CsCl-type PdCu | r²SCAN+SOC | DOS near E_F (about ±0.4 eV): 0.963 states/eV per atom
BaIrO3 (barium iridium trioxide) (space group P6_3mc) | vdW-DF-cx | DOS near E_F (about ±0.4 eV): 0.461 states/eV per atom
Nb14WZn (space group P4/mmm), neutral Zn-on-Nb antisite (site 2 of 5), 32-atom cell | PBEsol | DOS near E_F (about ±0.4 eV): 0.989 states/eV per atom
ZrAuCu (space group P-6m2), Cd_Cu defect, on 1 of 12 sublattice sites | r2SCAN | DOS near E_F (about ±0.4 eV): 0.574 states/eV per atom
Sc3CoAl3Sn2 (space group P31m), C_i (q = 0) defect, calculated in a cell of 27 atoms | PBEsol | DOS near E_F (about ±0.4 eV): 0.451 states/eV per atom
Ti6TaAlC4 (space group P-6m2), V_Ti (q = 0) defect (site 2 of 3), calculated in a cell of 48 atoms | r2SCAN | DOS near E_F (about ±0.4 eV): 0.414 states/eV per atom
ordered Hf0.5Ti0.5Si2 (space group Pmma), V_Si (q = 0) defect (site 1 of 4), calculated in a cell of 48 atoms | optB88-vdW | DOS near E_F (about ±0.4 eV): 0.258 states/eV per atom
Ni6CuAl5 (space group Immm) | PBEsol | DOS near E_F (about ±0.4 eV): 0.505 states/eV per atom | VRH shear modulus G: 60.71 GPa | modulus of elasticity (Hill average): 163.4 GPa | ν_VRH: 0.346
Sr3HfFe2O9 (space group P-3m1), V_Sr (q = 0) defect (site 2 of 2), calculated in a cell of 45 atoms | PBEsol (remark: doubtful: the moment doesn't fit the electron count, so bands are partly filled on this k-mesh) | DOS near E_F (about ±0.4 eV): 0.296 states/eV per atom | spin polarisation near the Fermi level: -26.14 % | total magnetization of the cell: 16.78 μ_B | maximum site-projected spin moment: 2.325 μ_B
CuAl3 (space group I4/mmm), Hg_Al defect (site 1 of 2), on 1 of 24 sublattice sites | HSE06 | DOS near E_F (about ±0.4 eV): 0.311 states/eV per atom
UFe8Al4 (space group C2/m), neutral Al-on-Fe antisite (site 1 of 2), 26-atom cell | r2SCAN (remark: doubtful) | DOS near E_F (about ±0.4 eV): 0.667 states/eV per atom | spin polarisation near the Fermi level: -34.22 % | total magnetization of the cell: 26.38 μ_B | maximum site-projected spin moment: 2.619 μ_B
CoNiPtSi3 (space group Pm) | BEEF-vdW | DOS near E_F (about ±0.4 eV): 0.278 states/eV per atom | mixing enthalpy with respect to P21/m CoNi2Si3 and P21/m CoPt2Si3: 9.487 meV atom⁻¹
Ti4C3S (space group P63/mmc), F substituting for C (site 2 of 2), 16.7% F | HSE06 | DOS near E_F (about ±0.4 eV): 0.318 states/eV per atom
YPt6B2 (space group P-31m), Cl_B defect, on 1 of 6 sublattice sites | PBEsol | DOS near E_F (about ±0.4 eV): 0.327 states/eV per atom
Hf2Ti2Mn3Ir (space group Pmmm) | LDA | DOS near E_F (about ±0.4 eV): 0.967 states/eV per atom | spin polarisation near the Fermi level: -14.43 % | maximum site-projected spin moment: 0.291 μ_B
β′-Mg9Si5, Cd_Mg defect (4-fold site), on 1 of 18 sublattice sites | optPBE-vdW | DOS near E_F (about ±0.4 eV): 0.105 states/eV per atom
Sr3Rh2Cu (space group R-3c), V_Cu (q = 0) defect, calculated in a cell of 24 atoms | PBEsol | DOS near E_F (about ±0.4 eV): 0.674 states/eV per atom
Hf2ZnC (space group R-3m), V_Zn (q = 0) defect, calculated in a cell of 28 atoms | r2SCAN | DOS near E_F (about ±0.4 eV): 0.387 states/eV per atom
Pd3Tl2S2 (space group R-3m), S_Tl (q = 0) defect (6-fold site), calculated in a cell of 28 atoms | r2SCAN | DOS near E_F (about ±0.4 eV): 0.523 states/eV per atom
LaSc2Zn (space group P4/mmm) | r2SCAN | DOS near E_F (about ±0.4 eV): 1.139 states/eV per atom
Ta3TiV2C6 (space group P3m1), v_Ti (q = 0) defect, calculated in a cell of 48 atoms | PBEsol | DOS near E_F (about ±0.4 eV): 0.350 states/eV per atom
SrPdCuGe2 (space group I-4m2), Zn_Ge defect, on 1 of 10 sublattice sites | r2SCAN | DOS near E_F (about ±0.4 eV): 0.429 states/eV per atom
WV2MoSe8 (space group Cm) | rev-vdW-DF2 | DOS near E_F (about ±0.4 eV): 0.447 states/eV per atom | mixing enthalpy with respect to Cm WV3Se8 and Cm WMo3Se8: 0.478 meV atom⁻¹
β-niobium hemicarbide, B_C defect (site 1 of 2), B doping level: 16.7% | LDA | DOS near E_F (about ±0.4 eV): 0.552 states/eV per atom